First-principles data

Crystal; Space group; Case; Theory; Computed bandgap energy [eV]; experiment
NaCu2VSe4; P-42m; on the lattice of AgCu2VSe4; PBEsol; 0.75; -
KNaAg2Te2; P-3m1; -; HSE06; 1.31; -
rhombohedral ordered Zn0.25Hg0.75Te; R3m, #160; -; HSE06; 0.30; -
tetragonal Ca2Au2SeTeF2; P4mm, #99; -; LDA; 0.32; -
tetragonal CsK4CuO2Se; P4/mmm, #123; +1.5% uniaxial strain along [001]; HISS; 3.07; -
trigonal Ca3S2Se; P-3m1, #164; -3.6% biaxial strain in the (10-10) plane; LDA; 1.80; -
orthorhombic Mg3RhGa2; Immm, #71; +2% uniaxial strain along [100], other dimensions held; mTASK; 0.00; -
FeNiAl2; P4/mmm; -; HSE06; 0.00; -
cubic LiAg3TiS4; P-43m, #215; -; DD-RSH-CAM; 3.22; -
SrCaMgTeO6; Cm; -; HSE06; 4.79; -
cubic GaN; -; +1.5% uniaxial strain along [111]; PBEsol; 1.63; unstrained GaN (cubic, F-43m): band gap = 3.3 eV
CsRb3TeHI; Imm2; -; rMGGAC; 3.21; -
half-Heusler CuMgBi; -; at 3 GPa; LDA; 0.00; -
Y3Ir2CuAl3; P-62m; -; HISS; 0.00; -
LiF; P63/mmc; -; PBE0; 10.66; LiF (Fm-3m): band gap = 13.7 eV (single crystal, direct)
Hf3Zr2S6Se4; P3m1; -; HISS; 1.20; -